We ran TM on a sheet of InSb2Se and found that its N(E) within ~0.4 eV of EF is 0.420 states/eV per atom.